DFT results

Within mBEEF, a Mo(Al) center (6-fold site) in delta-Al3Ni2 in #164 (on 1 of 18 sublattice sites) is found to have a density of states N(E) averaged over approximately E_F ± 0.4 eV of 0.358 states/eV per atom.
Within PBEsol, AgHg2InS4 in Cm (remark: without LO-TO splitting) is found to have a top zone-centre optical mode of 311 cm⁻¹.